Computed values

At the hybrid DFT (HSE06) level, a defect pair of a silicon vacancy defect and carbon-site fluorine in 4H-silicon carbide in P6_3mc (4H polytype, charge 0, spin 1/2, on the hexagonal site of C and the quasi-cubic site of Si, about C1 symmetry, nucleus: C with 3 Si at 1.83 Å, with the most spin) shows a ¹³C isotropic hyperfine parameter a_iso of 114 MHz, a dipolar part of the ¹³C hyperfine interaction, (A∥ − A_iso)/2 of 54.3 MHz, a spin-up minus spin-down electron count in the atom's Voronoi cell of 0.625 electrons, a spin-up minus spin-down s occupation in the atom's PAW sphere of 0.026 electrons and an integrated p spin density inside the atomic PAW sphere of 0.309 electrons.